According to r2SCAN+rVV10, cadmium at an interstitial site in Ca₃Pd₄Bi₈ (Pbam, orthorhombic) has a change in total cell magnetisation on addition of one cadmium atom of 0.00 Bohr magnetons.